Calculated properties

When strontium beryllium fluoride (SrBe2F6) (space group C2/c) is calculated with HSE, the theoretical least direct gap is 9.70 eV and the theoretical band gap with spin-orbit coupling is 9.65 eV.